Simulation summary

crystal; method; remark; energy barrier for the exchange mechanism with a surface atom [eV]
single molybdenum adatom on Cu(100) whose surface layer is a quarter Cr; r2SCAN+rVV10; "not checked against measurements; the program warned about an electronic state; functionals disagree on its spin; the added element's arrangement is assumed"; 0.637
isolated Al adatom on Al(111) with 0.25 ML of Mn substituted into the surface layer; PBEsol; "not checked against measurements; the adatom is metastable, as it's lower once it enters or rearranges the surface; the adatom is partly embedded, or the surface buckles under it; the added element's arrangement is assumed"; 0.100